DFT results

formula & symmetry & functional & result \\
\hline
OsMo5Si12 & C2/m, no. 12 & r2SCAN & E_form -0.40 eV atom⁻¹ \\
BiSn2Sr & R-3m, no. 166 & r²SCAN+rVV10 & theoretical density 7.31 g cm⁻³; formation energy with respect to competing phases 50 meV/atom; crystal binding energy relative to isolated atoms 3.29 eV atom⁻¹; density of states at the Fermi level 0.41 per eV per atom \\
RbNiIO6 & P312 & r²SCAN+U & E_form -0.86 eV atom⁻¹ \\
Au2Ta3C2 & R-3m, no. 166 & r2SCAN & modulus of elasticity in shear 85 GPa; Young modulus 225 GPa \\
Ca3Sb2Br6 & R-3m, no. 166 & vdW-DF3-opt2 & average volume per atom 32.6 Å³/atom \\
Tl3RbCl2F2 & R-3m, no. 166 & r2SCAN & electronic contribution to the dielectric constant from r2SCAN 3.74 \\
AgCd4AlB4F28 (001) surface & P-1, no. 2 & r²SCAN+rVV10 & IE (semilocal DFT) 11.01 eV; CBM depth below vacuum (semi-local functional) 10.26 eV \\
rhombohedral perovskite AlBiO3 & - & r²SCANh & net magnetization 0.00 μ_B/atom \\